Computed values

r2SCAN+rVV10 gives a neutral Au vacancy in Ta2Co3Au2 in R-3m (28-atom cell) (remark: doubtful) a spin polarisation near the Fermi level of -2.08 %, a net spin moment of the cell of 6.933 μB and a largest spin moment on one atom of 1.653 μB.
WC predicts that the (110) surface of MnAu2Ga in Fm-3m (4.5 Å film) (remark: doubtful) has a spin polarisation near the Fermi level of -8.36 %.
rev-vdW-DF2 gives Sc$_5$Co$_4$Ga in #123 (remark: doubtful) a spin polarisation near the Fermi level of 22.02 %.
hybrid DFT (HSE06) predicts that Mn substituting for Pt (site 3 of 3) in Pt5Pd2Zn in Pbam (5% Mn) has a spin polarisation near the Fermi level of -24.30 % and a largest spin moment on one atom of 4.375 μB.
DFT (PBEsol) gives the (100) surface of TaCo2Al5 in I4/mmm (5.8 Å film) (remark: doubtful) a spin polarisation near the Fermi level of -24.43 %.
r2SCAN+D3(BJ)-ATM predicts that Sr$_2$TiRuO$_6$ in #225 has a spin polarisation near the Fermi level of -98.41 % and a largest spin moment on one atom of 1.248 μB.
hybrid DFT (HSE06) gives the (101) surface of BaFe2Si2 in I4/mmm (3.8 Å film) (remark: doubtful) a spin polarisation near the Fermi level of 54.82 %.
hybrid DFT (HSE06) predicts that MnAu$_2$Ag$_6$ in #12 (remark: doubtful) has a spin polarisation near the Fermi level of -9.86 %.
DFT (PBEsol) predicts that Zr substituting for V in MgV2Ga4 in I4/mmm (1 in 8) (remark: doubtful) has a spin polarisation near the Fermi level of -4.43 %, a net spin moment of the cell of 0.706 μB and a largest spin moment on one atom of 1.012 μB.
r2SCAN+rVV10 predicts that the (10$\bar{1}$0) surface plane of Fe$_2$Co$_3$Ga in #164 (6.9 Å thick) (remark: doubtful) has a spin polarisation near the Fermi level of -2.40 %.
hybrid DFT (HSE06) predicts that the neutral Sr vacancy (VSr) in LiSr$_4$Fe$_3$O$_{12}$ in #229 (40-atom supercell) (remark: doubtful) has a spin polarisation near the Fermi level of -66.50 %.
DFT (PBEsol) predicts that a Sn substitutional on Ga (SnGa) (14-fold site) in CrCo$_4$Ga$_3$ in #123 (8.33% Sn substitution) (remark: doubtful: the average over energy may be far from the value at the Fermi level itself, and can even change the other way) has a spin polarisation near the Fermi level of 40.42 %.